Computed values

an O vacancy holding one H in amorphous Al-Sn-Zn oxide (Al:Sn:Zn = 1:2:4) (mean over sites) was studied in HSE06 (relaxed in HSE06) (remark: a learned potential made the glass; not checked against measurements), where its ΔE per H for filling the vacancy from H2(g), q = 0 (empty) → +1 (filled), EF = E_CBM (negative = favorable) equals -0.20 eV and its ΔE per H for filling the vacancy from H2(g), q = +2 (empty) → +1 (filled), EF = E_CBM (negative = favorable) equals -0.66 eV.